DFT results

Compound; Space group; Theory; Formation energy [eV/atom]
β-SnB4O7; -; HSE06; -2.28
cubic GaCoMnV; #216; r2SCAN; -0.19
double perovskite NbHoBa2O6; -; r2SCAN; -3.42
tetragonal BeCd3Te4; #121; r2SCAN; -0.52